DFT results

| compound | case | functional | remark | bond dissociation energy at 0 K [eV] |
|---|---|---|---|---|
| vapor-phase CF₃COOH splitting into neutral CF₃ and HOCO fragments | parent molecule: trifluoroacetic acid | PBE0-D3(BJ)//ωB97X-D3(BJ) | not checked against measurements | 3.71 |
| the gas-phase dissociation SnH(OMe) → SnH + OCH3 | - | CCSD(T)//ωB97X-D3(BJ) | not checked against measurements | 3.34 |
| gas-phase CF₃CHFCHF₂ fragmenting into CHF₂CHCF₃ and atomic fluorine | parent molecule: 1,1,1,2,3,3-hexafluoropropane | r2SCAN-D4//ωB97X-D3(BJ) | not checked against measurements | 4.50 |
| gas-phase dissociation ZrCpCl3 → ZrCpCl2 + Cl | - | r2SCAN-D4//ωB97X-D3(BJ) | not checked against measurements | 4.75 |
| gas-phase dissociation GaMe → Ga + CH3 | - | ωB97M-V//ωB97X-D3(BJ) | not checked against measurements | 2.67 |
| gas-phase dissociation HiPr-fmd → CH3CHNCHNHCH(CH3)2 + CH3 | parent molecule: N,N'-diisopropylformamidine | r2SCAN-D4//ωB97X-D3(BJ) | not checked against measurements | 2.82 |
| gas-phase SiHCl₂I fragmenting into SiCl₂I and atomic hydrogen | - | CCSD(T)//ωB97X-D3(BJ) | not checked against measurements | 3.79 |
| the gas-phase dissociation RuH2Cl → RuH2 + Cl | - | ωB97M-V//ωB97X-D3(BJ) | not checked against measurements; a species has a lower, rearranged form | 3.40 |